Computed values

At the HSE06 on r²SCAN geometries level, an O atom (bonded to 1 In and 3 Zn at 1.92 to 2.15 Å) in a-InGaZnO<sub>4</sub> (cooling rate 3 K/ps) (non-defective cell, melt-quench realization 8) (remark: such values missed their lab check; a learned potential made the glass) shows a ¹⁷O QCC (C_Q) of 1.06 MHz.